Calculated properties

compound; space group; theory; result
trigonal Sr3ScRu2O9; P-3m1; r²SCAN; "mean Bader basin volume (Sr) 16.1 Å³; mean Bader basin volume (Sc) 7.8 Å³; mean Bader basin volume (Ru) 9.8 Å³; mean Bader basin volume (O) 12.5 Å³"
rhombohedral K4SnCl6; R-3c; r2SCAN+rVV10; "mean Bader charge (K) 0.86 e; mean Bader charge (Sn) 1.28 e; mean Bader charge (Cl) -0.79 e"